DFT results

HfZr2B6 (space group P6/mmm) by HSE12 (remark: without LO-TO splitting) → highest-frequency Γ mode without LO–TO splitting 822 cm^-1
Ac<sub>2</sub>MgO<sub>4</sub> (space group I4/mmm) by N12 → computed electronic band gap 2.60 eV
Sn<sub>2</sub>BaTe<sub>3</sub> (space group P-3m1) by DFT-PBEsol → directional harmonic mean hole mass ⟨1/m<sub>h</sub>*⟩⁻¹ 0.182 m₀, G<sub>VRH</sub> 23.04 GPa, VRH-averaged elastic modulus E 58.15 GPa, C<sub>11</sub> 67.85 GPa, C<sub>12</sub> 17.65 GPa
Ta4CuPtAl4 (space group Amm2) by PET-OMat-S (machine-learned potential) (remark: without LO-TO splitting) → highest-frequency Γ mode without LO–TO splitting 340 cm^-1
Pt<sub>2</sub>FeMg (space group P4/mmm), +0.5% (001) biaxial strain by r2SCAN+SOC → density of states N(E) averaged over approximately E<sub>F</sub> ± 0.2 eV 0.512 states/eV per atom, largest local spin magnetic moment μ<sub>spin</sub> 3.353 Bohr magnetons, magnitude of the largest atomic orbital magnetic moment 0.058 Bohr magnetons
RhNiP (space group F-43m) by DFT-r2SCAN → resistivity ρ at 300 K 10.8 μΩ cm
lithium metahafnate (space group Cmmm) by SCAN+rVV10 → formation energy -3.15 eV per atom; vs observed: Li2HfO3 (monoclinic, C2/c): formation enthalpy -1774 kJ/mol, or -3.0644 eV/atom (298 K)
Rh<sub>2</sub>HfSc (space group Fm-3m) by TM → density of states N(E) averaged over approximately E<sub>F</sub> ± 0.4 eV 0.711 states/eV per atom
cesium hexafluoroaurate(V) (space group R-3), -1% (10-10) biaxial strain by DFT-PBEsol → lowest zone-centre optic mode frequency (negative when imaginary) 50.74 cm^-1, ε<sub>∞</sub> (isotropic average) 2.490, orientationally averaged refractive index in the long-wavelength limit 1.578
cinnabar-type mercury(II) selenide (space group P3<sub>2</sub>21) by PET-OMAD-S (machine-learned potential) → B<sub>0</sub> 29 GPa; vs observed: HgSe (zincblende, F-43m): bulk modulus 51.7 GPa
WY<sub>6</sub>O<sub>12</sub> (space group R-3), [0001] axis strained uniaxially by +2.4% by DFT-PBEsol → total energy per atom referenced to zero strain 4.781 meV/atom, uniaxial normal stress (compression negative) 4.670 GPa
Al<sub>4</sub>Pt<sub>2</sub>Co (space group R-3m), -1.2% (0001) biaxial strain by DFT-HSE06 → average volume per atom 14.3 Å^3/atom